First-principles data

Task: estimate the transition-state theory on HSE06-D3(BJ)//r2SCAN+rVV10 result for butylsilane adsorbed on a-SiO₂ with an OH site density of 4.1 sites/nm² (1.45 nm² periodic slab model) (remark: not checked against measurements; one patch of a glass that a learned potential made; the slab has a lower form).
Answer: Arrhenius parameter Ea of molecular desorption at 250 °C 0.72 eV, decadic logarithm of the molecular desorption rate constant in s⁻¹ at 150 °C 8.7, decadic logarithm of the molecular desorption rate constant in s⁻¹ at 250 °C 10.4, decadic logarithm of the molecular desorption rate constant in s⁻¹ at 350 °C 11.5 and decadic logarithm of the molecular desorption rate constant in s⁻¹ at 450 °C 12.2